Task: estimate the SevenNet-0 (machine-learned potential) result for Ti4N4SO [Cm] (remark: doubtful: the cell and its end members may not have kept one structure).
Answer: mixing energy relative to Ti2N2O and Ti2N2S in the Cmc21 structure 3.762 meV per atom